When the Dy-Mg-Ni compound DyMgNi4 [F-43m] is calculated with DFT (r2SCAN), the incompressibility is 137 GPa. When SrRuSi [P4/nmm] is calculated with DFT (r2SCAN), the density is 4.70 g/cm^3, the energy relative to competing phases is -17 meV atom⁻¹, the cohesive energy Ec is 4.90 eV atom⁻¹ and the density of states at the Fermi energy is 0.28 per eV per atom. When the (1 1 2) facet of niobium silicide (NbSi) [Cmcm] is calculated with DFT (r2SCAN), the work function Φ is 4.14 eV. We ran r2SCAN, with faces that a learned potential relaxed and DFT didn't on LaNb3O9 [P63/m] and found that its E_form of a 5 nm particle from MLFF-relaxed slabs not re-relaxed in DFT is -2.827 eV atom⁻¹.